- (112̄0) Bi₂CaZn₂ surface (#164), slab thickness = 9.1 Å: GGA-PBEsol ionization potential 3.79 eV
- AlCTa₂ MAX phase, Pt_Al, 1 in every 8 substituted: GGA-PBEsol electronic DOS in a window of about ±0.4 eV centered on the Fermi energy 0.360 states/eV per atom